DFT results

[RPBE//rev-vdW-DF2] COOH* → CO* + OH* on Rh(100) (remark: not checked against measurements): reaction energy with each species adsorbed separately = -0.75 eV
[r2SCAN] a-In-Zn-O (cation ratio In:Zn = 1:2), O atom (bonded to 2 In and 2 Zn at 2.03 to 2.26 Å), sample 3, generated by quenching, no defect introduced (remark: such values missed their lab check; a learned potential made the glass; the sign means little, as η is near 1): NQCC C_Q for ¹⁷O = -1.92 MHz, quadrupolar asymmetry = 0.93